Calculations on ZrCuGa (P-6m2) with PBEsol yield a density of electronic states g(E) within roughly 0.2 eV on either side of the Fermi level of 0.386 states/eV per atom, an arithmetic mean of the Voigt and Reuss shear moduli of 81.59 GPa, an E_Hill of 203.6 GPa, a stiffness matrix element C11 of 248.6 GPa, a stiffness matrix element C12 of 94.59 GPa and a stiffness matrix element C13 of 87.29 GPa.

Calculations on Ca5MgTeS5 (Cm) with r2SCAN yield an average distance between S and its 6 nearest neighbours of 2.852 Å and an average distance between Te and its 6 nearest neighbours of 3.016 Å.

With r2SCAN, we obtain for the (11-20) surface of Sc4Pt2CuZn (R-3m) (11.5 Å film) a density of electronic states g(E) within roughly 0.2 eV on either side of the Fermi level of 0.675 states/eV per atom.

Calculations on a neutral N vacancy (site 1 of 2) in Zr8Al2C3N3 (P-3m1) (48-atom cell) with PBEsol yield a density of electronic states g(E) within roughly 0.4 eV on either side of the Fermi level of 0.325 states/eV per atom.